DFT results

Task: estimate the DFT-HSE06 result for RbBrF₂ (#166).
Answer: mean atomic volume 28.0 Å³ per atom